Calculated properties

With r2SCAN+rVV10, we obtain for LaSe(100) (Fm-3m) on a Ti5Si4(001) (P41212) substrate a work of separation (WoS) of 1.57 J m⁻², a closest atomic contact across the interface of 2.60 Å and a work function difference (film minus the substrate) of -1.20 eV. Calculations on a PtGe contact to Ge(110) with r2SCAN yield an interface energy of 0.667 J m⁻².